{"compound": "MAX-phase Ti2GaC", "system": "r2SCAN structure", "method": "PBEsol", "ρλ along the a axis at constant λ [×10⁻¹⁶ Ω m²]": 12.6, "(ρ₀λ)_c, constant mean free path [×10⁻¹⁶ Ω m²]": 48.2, "ρ×λ figure of merit (constant mean free path, from the isotropic average of the conductivity tensor) [×10⁻¹⁶ Ω m²]": 16.7}
{"compound": "orthorhombic HfAu3", "space_group": "Pmmn, no. 59", "system": "r2SCAN structure, axes a < c < b", "method": "r2SCAN with spin–orbit coupling", "ρλ along the a axis at constant λ [×10⁻¹⁶ Ω m²]": 17.0, "b-axis ρ₀λ figure of merit in the constant-mean-free-path approximation [×10⁻¹⁶ Ω m²]": 10.1, "(ρ₀λ)_c, constant mean free path [×10⁻¹⁶ Ω m²]": 23.7, "ρ×λ figure of merit (constant mean free path, from the isotropic average of the conductivity tensor) [×10⁻¹⁶ Ω m²]": 15.0}
{"compound": "YAuAl", "space_group": "Pnma", "system": "r2SCAN structure, axes b < a < c", "method": "r2SCAN with spin–orbit coupling", "ρλ along the a axis at constant λ [×10⁻¹⁶ Ω m²]": 34.2, "b-axis ρ₀λ figure of merit in the constant-mean-free-path approximation [×10⁻¹⁶ Ω m²]": 11.3, "(ρ₀λ)_c, constant mean free path [×10⁻¹⁶ Ω m²]": 31.1, "ρ×λ figure of merit (constant mean free path, from the isotropic average of the conductivity tensor) [×10⁻¹⁶ Ω m²]": 20.0}
{"compound": "rhombohedral Li2BaMg2Ge2", "space_group": "R-3m, no. 166", "system": "r2SCAN structure", "method": "PBEsol", "ρλ along the a axis at constant λ [×10⁻¹⁶ Ω m²]": 87.4, "(ρ₀λ)_c, constant mean free path [×10⁻¹⁶ Ω m²]": 95.4, "ρ×λ figure of merit (constant mean free path, from the isotropic average of the conductivity tensor) [×10⁻¹⁶ Ω m²]": 89.9}
{"compound": "tetragonal Pt3Ga", "space_group": "P4/mbm, no. 127", "system": "r2SCAN structure", "method": "r2SCAN with spin–orbit coupling", "ρλ along the a axis at constant λ [×10⁻¹⁶ Ω m²]": 14.9, "(ρ₀λ)_c, constant mean free path [×10⁻¹⁶ Ω m²]": 21.3, "ρ×λ figure of merit (constant mean free path, from the isotropic average of the conductivity tensor) [×10⁻¹⁶ Ω m²]": 16.5}
{"compound": "tetragonal NbRu", "system": "r2SCAN structure", "method": "r2SCAN", "remark": "the lattice has imaginary phonons at 295 K in one or more functionals", "ρλ along the a axis at constant λ [×10⁻¹⁶ Ω m²]": 5.85, "(ρ₀λ)_c, constant mean free path [×10⁻¹⁶ Ω m²]": 4.67, "ρ×λ figure of merit (constant mean free path, from the isotropic average of the conductivity tensor) [×10⁻¹⁶ Ω m²]": 5.40}
{"compound": "NiAs-type scandium monotelluride", "space_group": "P63/mmc, no. 194", "system": "r2SCAN structure", "method": "LAK", "remark": "without dispersion, so weakly bound layers or chains may lie too far apart", "ρλ along the a axis at constant λ [×10⁻¹⁶ Ω m²]": 27.4, "(ρ₀λ)_c, constant mean free path [×10⁻¹⁶ Ω m²]": 12.7, "ρ×λ figure of merit (constant mean free path, from the isotropic average of the conductivity tensor) [×10⁻¹⁶ Ω m²]": 19.7}
{"compound": "CaZn2Si2", "space_group": "I4/mmm", "system": "r2SCAN structure", "method": "r2SCAN", "ρλ along the a axis at constant λ [×10⁻¹⁶ Ω m²]": 23.9, "(ρ₀λ)_c, constant mean free path [×10⁻¹⁶ Ω m²]": 32.9, "ρ×λ figure of merit (constant mean free path, from the isotropic average of the conductivity tensor) [×10⁻¹⁶ Ω m²]": 26.3}